Simulation summary

## Si(111), with one OH on each top Si atom, ordered monolayer of the silanetriol C4H12O3Si (O-H* + R-Si(OH)3 → O-Si(OH)2R* + H2O, R = butyl), surface density 3.91 molecules per nm², 2 in each cell
rev-vdW-DF2 results
remark: not checked against measurements; the silanes aren't cross-linked
reaction energy per molecule relative to the uncoated surface and gas-phase molecules (negative = favorable): -1.18 eV
area-normalised energy of reaction between the uncoated substrate and the vapour (negative when exothermic): -4.6 eV/nm²

## bare rutile SnO2(110), ordered monolayer of the phosphonic acid C12H24F3O3P (R-PO(OH)2 → RPO3H* + H*, R = 12,12,12-trifluorododecyl, H* on a surface anion), surface density 2.33 molecules per nm², 1 in each cell
optB88-vdW on rev-vdW-DF2 geometries results
remark: not checked against measurements; sensitive to the slab's thickness; protons moved, so the layer isn't quite the equation's product
reaction energy per molecule relative to the uncoated surface and gas-phase molecules (negative = favorable): -5.13 eV

## bare TiN(100), ordered monolayer of C6H6O (R-OH → RO* + ½ H2, R = phenyl), 3.2 molecules per nm², 2 per cell
rev-vdW-DF2 results
remark: not checked against measurements; a ring has leant over, and binds through its carbons
reaction energy per molecule relative to the uncoated surface and gas-phase molecules (negative = favorable): -1.80 eV
area-normalised energy of reaction between the uncoated substrate and the vapour (negative when exothermic): -5.8 eV/nm²

## Ag(111) (clean surface), ordered monolayer of the thiol C7H8S (R-SH → RS* + ½ H2, R = benzyl), surface density 4.63 molecules per nm², 2 in each cell
BEEF-vdW on rev-vdW-DF2 geometries results
remark: not checked against measurements; without the metal adatoms that real thiolates bind
reaction energy per molecule relative to the uncoated surface and gas-phase molecules (negative = favorable): -0.69 eV

## bare Pt(111), ordered monolayer of the carboxylic acid C12H24O3 (R-COOH → RCOO* + ½ H2, R = 11-hydroxyundecyl), 5 molecules per nm², 1 per cell
BEEF-vdW on rev-vdW-DF2 geometries results
remark: not checked against measurements
reaction energy per molecule relative to the uncoated surface and gas-phase molecules (negative = favorable): -0.57 eV
WF of the uncoated surface: 5.92 eV

## Al(111) (clean surface), ordered monolayer of the amine C12H27N (R-NH2 → RNH2*, R = dodecyl), surface density 3.63 molecules per nm², 1 in each cell
r²SCAN+rVV10 on rev-vdW-DF2 geometries results
remark: not checked against measurements; a thicker slab binds a little more weakly
reaction energy per molecule relative to the uncoated surface and gas-phase molecules (negative = favorable): -1.66 eV

## pristine (110) face of RuAl, ordered monolayer of the thiol C4H10S (R-SH → RS* + ½ H2, R = butyl), surface density 3.99 molecules per nm², 1 in each cell
rev-vdW-DF2 results
remark: not checked against measurements; r2SCAN+rVV10's magnetism here may be an artefact
reaction energy per molecule relative to the uncoated surface and gas-phase molecules (negative = favorable): -2.46 eV
area-normalised energy of reaction between the uncoated substrate and the vapour (negative when exothermic): -9.8 eV/nm²
WF of the uncoated surface: 4.95 eV

## Pd(111) (clean surface), ordered monolayer of the phosphonic acid C12H27O3P (R-PO(OH)2 → RPO3H* + ½ H2, R = dodecyl), surface density 3.81 molecules per nm², 1 in each cell
rev-vdW-DF2 results
remark: not checked against measurements; r2SCAN+rVV10's magnetism here may be an artefact
reaction energy per molecule relative to the uncoated surface and gas-phase molecules (negative = favorable): -1.97 eV
area-normalised energy of reaction between the uncoated substrate and the vapour (negative when exothermic): -7.5 eV/nm²
WF of the uncoated surface: 5.60 eV

## bare WC(0001), ending in W, ordered monolayer of the amine C18H39N (R-NH2 → RNH2*, R = octadecyl), surface density 5.47 molecules per nm², 2 in each cell
BEEF-vdW on rev-vdW-DF2 geometries results
remark: not checked against measurements
reaction energy per molecule relative to the uncoated surface and gas-phase molecules (negative = favorable): -1.86 eV
WF of the uncoated surface: 5.09 eV

## bare rutile TiO2(110), ordered monolayer of the phosphonic acid C6H6F9O3P (R-PO(OH)2 → RPO3H* + H*, R = 1H,1H,2H,2H-perfluorohexyl, H* on a surface anion), surface density 2.61 molecules per nm², 1 in each cell
rev-vdW-DF2 results
remark: not checked against measurements; sensitive to the slab's thickness
reaction energy per molecule relative to the uncoated surface and gas-phase molecules (negative = favorable): -2.96 eV
area-normalised energy of reaction between the uncoated substrate and the vapour (negative when exothermic): -7.7 eV/nm²

## bare Rh(111), ordered monolayer of the thiol C12H10S (R-SH → RS* + ½ H2, R = biphenyl-4-yl), 3.22 molecules per nm², 1 per cell
r²SCAN+rVV10 on rev-vdW-DF2 geometries results
remark: not checked against measurements
reaction energy per molecule relative to the uncoated surface and gas-phase molecules (negative = favorable): -2.88 eV
WF of the uncoated surface: 5.25 eV

## bare GaN(10-10), ordered monolayer of the phosphonic acid C12H24F3O3P (R-PO(OH)2 → RPO3H* + H*, R = 12,12,12-trifluorododecyl, H* on a surface anion), 3.04 molecules per nm², 1 per cell
rev-vdW-DF2 results
remark: not checked against measurements; protons moved, so the layer isn't quite the equation's product
reaction energy per molecule relative to the uncoated surface and gas-phase molecules (negative = favorable): -6.06 eV
area-normalised energy of reaction between the uncoated substrate and the vapour (negative when exothermic): -18.4 eV/nm²

## Ti(0001) (clean surface), ordered monolayer of the carboxylic acid C7H6O2 (R-COOH → RCOO* + ½ H2, R = phenyl), surface density 3.85 molecules per nm², 2 in each cell
BEEF-vdW on rev-vdW-DF2 geometries results
remark: not checked against measurements; r2SCAN+rVV10's magnetism here may be an artefact; a carboxylate has bent over, and binds through its carbon too; without spin, though the layer may be magnetic
reaction energy per molecule relative to the uncoated surface and gas-phase molecules (negative = favorable): -4.50 eV

## pristine (110) face of NiAl, ordered monolayer of the phosphonic acid C12H27O3P (R-PO(OH)2 → RPO3* + H2, R = dodecyl), surface density 3.46 molecules per nm², 2 in each cell
optB88-vdW on rev-vdW-DF2 geometries results
remark: not checked against measurements; the molecules pull a cation off the surface, and may etch it
reaction energy per molecule relative to the uncoated surface and gas-phase molecules (negative = favorable): -4.47 eV

## bare tetragonal SrTiO3(001), TiO2-ended, ordered monolayer of the thiol C10H5F17S (R-SH → RS* + H*, R = 1H,1H,2H,2H-perfluorodecyl, H* on a surface anion), surface density 3.3 molecules per nm², 1 in each cell
BEEF-vdW on rev-vdW-DF2 geometries results
remark: not checked against measurements
reaction energy per molecule relative to the uncoated surface and gas-phase molecules (negative = favorable): -1.63 eV

## Ni(111) (clean surface), ordered monolayer of the phosphonic acid C8H19O3P (R-PO(OH)2 → RPO3H* + ½ H2, R = octyl), surface density 4.81 molecules per nm², 1 in each cell
rev-vdW-DF2 results
remark: not checked against measurements
reaction energy per molecule relative to the uncoated surface and gas-phase molecules (negative = favorable): -2.08 eV
area-normalised energy of reaction between the uncoated substrate and the vapour (negative when exothermic): -10.0 eV/nm²
WF of the uncoated surface: 5.36 eV

## bare Ta(110), ordered monolayer of the phosphonic acid C11H25O4P (R-PO(OH)2 → RPO3H* + ½ H2, R = 11-hydroxyundecyl), 3.72 molecules per nm², 2 per cell
BEEF-vdW on rev-vdW-DF2 geometries results
remark: not checked against measurements
reaction energy per molecule relative to the uncoated surface and gas-phase molecules (negative = favorable): -3.25 eV
WF of the uncoated surface: 5.00 eV

## bare Mo(110), ordered monolayer of the phosphonic acid C7H9O3P (R-PO(OH)2 → RPO3H* + ½ H2, R = benzyl), 3.58 molecules per nm², 1 per cell
rev-vdW-DF2 results
remark: not checked against measurements
reaction energy per molecule relative to the uncoated surface and gas-phase molecules (negative = favorable): -3.08 eV
area-normalised energy of reaction between the uncoated substrate and the vapour (negative when exothermic): -11.0 eV/nm²
WF of the uncoated surface: 4.83 eV

## Co(0001) (clean surface), ordered monolayer of the sulfonic acid C6H6O3S (R-SO3H → RSO3* + ½ H2, R = phenyl), surface density 3.81 molecules per nm², 2 in each cell
rev-vdW-DF2 results
remark: not checked against measurements
reaction energy per molecule relative to the uncoated surface and gas-phase molecules (negative = favorable): -1.63 eV
area-normalised energy of reaction between the uncoated substrate and the vapour (negative when exothermic): -6.2 eV/nm²
WF of the uncoated surface: 5.23 eV

## pristine (0001) surface of hexagonal La2O3, ordered monolayer of the amine C10H6F17N (R-NH2 → RNH2*, R = 1H,1H,2H,2H-perfluorodecyl), surface density 3.74 molecules per nm², 2 in each cell
r²SCAN+rVV10 on rev-vdW-DF2 geometries results
remark: not checked against measurements
reaction energy per molecule relative to the uncoated surface and gas-phase molecules (negative = favorable): -1.57 eV

## Au(111) (clean surface), ordered monolayer of the carboxylic acid C12H22O2 (R-COOH → RCOO* + ½ H2, R = undec-10-enyl), surface density 3.92 molecules per nm², 2 in each cell
optB88-vdW on rev-vdW-DF2 geometries results
remark: not checked against measurements; without the herringbone reconstruction
reaction energy per molecule relative to the uncoated surface and gas-phase molecules (negative = favorable): -0.97 eV

## Ir(111) (clean surface), ordered monolayer of the alkyne C8H6 (R-C≡CH → RCC* + ½ H2, R = phenyl), surface density 5.24 molecules per nm², 2 in each cell
BEEF-vdW on rev-vdW-DF2 geometries results
remark: not checked against measurements; a thicker slab probably binds a little more strongly
reaction energy per molecule relative to the uncoated surface and gas-phase molecules (negative = favorable): -1.12 eV

## Re(0001) (clean surface), ordered monolayer of the amine C12H27N (R-NH2 → RNH2*, R = dodecyl), surface density 5.08 molecules per nm², 1 in each cell
BEEF-vdW on rev-vdW-DF2 geometries results
remark: not checked against measurements
reaction energy per molecule relative to the uncoated surface and gas-phase molecules (negative = favorable): -1.18 eV
WF of the uncoated surface: 5.23 eV

## 4H-SiC (0001) bearing a single OH on each uppermost Si atom, ordered monolayer of the aminosilane C10H12F5NSi (O-H* + R-SiMe2(NMe2) → O-SiMe2R* + HNMe2, R = pentafluorophenyl), surface density 2.04 molecules per nm², 1 in each cell
BEEF-vdW on rev-vdW-DF2 geometries results
remark: not checked against measurements; on the hexagonally stacked one of this polytype's two terraces
reaction energy per molecule relative to the uncoated surface and gas-phase molecules (negative = favorable): 0.09 eV

## bare CoSi2(111), ending in a Si-Co-Si trilayer, ordered monolayer of the amine C4H11N (R-NH2 → RNH2*, R = butyl), surface density 5.47 molecules per nm², 2 in each cell
BEEF-vdW on rev-vdW-DF2 geometries results
remark: not checked against measurements; not every molecule is bonded to the surface
reaction energy per molecule relative to the uncoated surface and gas-phase molecules (negative = favorable): -0.43 eV

## bare rutile GeO2(110), ordered monolayer of the phosphonic acid C4H11O3P (R-PO(OH)2 → RPO3H* + H*, R = butyl, H* on a surface anion), surface density 4.2 molecules per nm², 3 in each cell
rev-vdW-DF2 results
remark: not checked against measurements; sensitive to the slab's thickness; not every molecule is bonded to the surface; protons moved, so the layer isn't quite the equation's product
reaction energy per molecule relative to the uncoated surface and gas-phase molecules (negative = favorable): -2.64 eV
area-normalised energy of reaction between the uncoated substrate and the vapour (negative when exothermic): -11.1 eV/nm²

## bare θ-TaN(0001), ending in Ta, ordered monolayer of the amine C12H27N (R-NH2 → RNH2*, R = dodecyl), 3.84 molecules per nm², 2 per cell
rev-vdW-DF2 results
remark: not checked against measurements; the uncoated surface has a lower, rebuilt form
reaction energy per molecule relative to the uncoated surface and gas-phase molecules (negative = favorable): -2.10 eV
area-normalised energy of reaction between the uncoated substrate and the vapour (negative when exothermic): -8.1 eV/nm²

## bare W(110), ordered monolayer of the carboxylic acid C8H8O2 (R-COOH → RCOO* + ½ H2, R = benzyl), 4.04 molecules per nm², 2 per cell
rev-vdW-DF2 results
remark: not checked against measurements
reaction energy per molecule relative to the uncoated surface and gas-phase molecules (negative = favorable): -2.57 eV
area-normalised energy of reaction between the uncoated substrate and the vapour (negative when exothermic): -10.4 eV/nm²
WF of the uncoated surface: 5.07 eV

## pristine (100) face of ZrN, ordered monolayer of the thiol C18H38S (R-SH → RS* + ½ H2, R = octadecyl), surface density 3.82 molecules per nm², 2 in each cell
optB88-vdW on rev-vdW-DF2 geometries results
remark: not checked against measurements
reaction energy per molecule relative to the uncoated surface and gas-phase molecules (negative = favorable): -4.14 eV

## unmodified ZrO2(-111) in the monoclinic phase, ordered monolayer of the amine C10H6F17N (R-NH2 → RNH2*, R = 1H,1H,2H,2H-perfluorodecyl), surface density 3.38 molecules per nm², 3 in each cell
BEEF-vdW on rev-vdW-DF2 geometries results
remark: not checked against measurements
reaction energy per molecule relative to the uncoated surface and gas-phase molecules (negative = favorable): -1.59 eV